LAK on r2SCAN geometries predicts that a Zn atom (bonded to 4 O; 3.82 Å from the defect) at an O vacancy (charge 0; the missing O was bonded to 1 In and 3 Zn; nearest metals Zn at 1.6 Å, Zn at 1.8 Å, In at 1.9 Å, Zn at 3.1 Å and Zn at 3.2 Å) in a-InZnO (In:Zn = 1:3) (remark: such values missed their lab check; a learned potential made the glass; it may ionize in a larger cell) has a zinc-67 quadrupolar coupling C_Q of -17.2 MHz.
rev-vdW-DF2 on r2SCAN+rVV10 geometries gives the reaction Si-N + H2O → Si-OH + H-N of one molecule with one Si-N bond in amorphous Si2N2O (at one 1.75 Å bond picked as typical, with the attacked Si bonded to 1 O and 3 N, and the leaving N to 3 Si at angles of 87° and 134° to the bond) (remark: not checked against measurements; a learned potential made the glass; other bonds change too) an E(pre-reaction complex) − E(empty glass) − E(free molecule) of 0.28 eV.
LAK with a full core hole on r2SCAN geometries gives an O atom (neighbours In at 2.00 Å (which has 5 O), In at 2.07 Å (5 O), In at 2.10 Å (6 O)) in a-InGaO (In:Ga = 3:1) (defect-free, melt-quenched sample 2, broadened by 1 eV, energy scale aligned to the experimental peak of ZnO) (remark: not checked against measurements; a learned potential made the glass) an O K-edge absorption intensity at the top of peak 1 of 2 (as a cross section) of 1.05 Mb and a peak absorption cross section at the oxygen K edge (2nd peak out of 2) of 0.87 Mb.
DD-r2SCAN gives N on Ge's site next to a vacancy of Ge in diamond-cubic Ge (space group Fd-3m) (net spin 1 μB at charge 0 and 0 μB at charge -1) (remark: the spin is unsure; a lower electronic state was found; depends on the cell's size; such values missed their lab check) an E_rel (q = 0, from the q = -1 geometry) of 0.08 eV, a Huang–Rhys factor in charge state 0, starting from the geometry of charge state -1 of 7.7, a 1D effective phonon energy ħΩ, charge 0, 0/-1 CCD of 11 meV, an E_rel (q = -1, from the q = 0 geometry) of 0.12 eV, a Huang–Rhys factor in charge state -1, starting from the geometry of charge state 0 of 9.6 and a 1D effective phonon energy ħΩ, charge -1, 0/-1 CCD of 12 meV.
DFT-HSE06 predicts that a complex of Al replacing Hf and C replacing O in HfZrO₄ (space group #7) (atomically ordered alloy, global-minimum geometry for each charge state q) (remark: the pair may not be bound; the supercell may bias an open shell's anisotropy; its two charges lie on unlike sites or axes; a charge isn't stable at this strain; not checked against measurements) has a (0/-3) charge transition level above the VBM at +2% biaxial strain in the (001) plane of 3.534 eV.
DFT-HSE06 predicts that Chevrel-phase TlMo₆Se₈ (r2SCAN lattice parameters and atomic positions) has a ballistic conductance per unit area across the (0001) plane of 0.146 ×10¹⁵ S/m², a ballistic conductance per unit area across the (101̄0) plane of 0.149 ×10¹⁵ S/m², a ballistic conductance per unit area across the (112̄0) plane of 0.149 ×10¹⁵ S/m² and a ballistic conductance per unit area across the (101̄1) plane of 0.143 ×10¹⁵ S/m².
ωB97M-V/SMD//B3LYP-D4 gives the second intermediate in the aqueous cleavage of the Si-O bond of SiF3-OSi(OH)2F (a cluster model of SiO2) by water (3 further explicit waters, in pure water, associative path; at this point: adduct) a Wiberg bond index (WBI) for the Si-O bond to the departing group of 0.65, an intrinsic atomic orbital partial charge on the central silicon atom of 2.02 e and an intrinsic atomic orbital (IAO) charge of the departing oxygen of -1.02 e.
DFT-r2SCAN gives F_O in a-InGaZnO₄ (charge +1, as a fluoride ion, with F bonded to In at 2.14 Å, In at 2.23 Å, Zn at 2.35 Å) (remark: a learned potential made the glass) a harmonic wavenumber of the highest localised defect vibration (host immobilised) of 357 cm^-1 and a net charge on that F (Bader partitioning) of -0.78 e.
DFT-r2SCAN gives Al interstitial in a-SiO₂ (net charge +2, Fermi energy at midgap, cell average over ground-state sites) (remark: not checked against measurements; a learned potential made the glass; charge or spin leaves the guest in some cells) an insertion energy relative to bulk Al of 2.52 eV and an incorporation energy relative to an isolated Al atom of -1.06 eV.
transition-state theory on HSE06-D3(BJ)//r2SCAN+rVV10 predicts that the etch step (*N)2(*NH)SiH + HF(g) + H2O(g) → (*N)2(*NH)SiF + H2(g) + H2O(g) (HF replacing H, with H2O as the proton's relay) on β-Si3N4(0001) with 6.0 Si-H and 6.0 NH per nm² (lateral cell area of 1.50 nm²) (remark: r2SCAN+rVV10 missed its lab check on barriers) has a lg(k/s⁻¹) at 25 °C, reactant already adsorbed of -16.3, a lg(k/s⁻¹) at 250 °C, reactant already adsorbed of -4.4 and a lg(k/s⁻¹) at 600 °C, reactant already adsorbed of 1.9.
r2SCAN+rVV10 on rescaled rev-vdW-DF2 geometries predicts that one Ta atom filling a single Zr vacancy 1.1 Å beneath the Si-terminated (021) facet of ZrSi₂ (axes c < a < b) (remark: the same calculation in rev-vdW-DF2 missed its lab check on pure metals) has a substitutional formation energy E_form (Ta supplied by solid tantalum, Zr removed to solid zirconium) of 0.98 eV and a segregation energy relative to the equivalent site 4.6 Å below the surface (negative if this site is favored) of -0.13 eV.
r2SCAN + Landauer transport predicts that the C54 TiSi2(001) / 4 atomic planes of Mo2N (fcc metal with ordered N in half of its octahedral holes)(001) / C54 TiSi2(001) junction (in bottom-up order, commensurate supercell of 7:8:7 surface cells, at most 2% strain, close-packed directions of adjacent crystals misoriented by 14° then 14°, a shortest and c longest) (remark: this method missed its lab check on sharp joins of pure metals; an idealized interface) has a RA product of 4.21 fΩ m², an electron reflection coefficient R (mean) of 69.1 % and an area-normalised Landauer conductance, G/A of 0.1639 ×10¹⁵ S/m².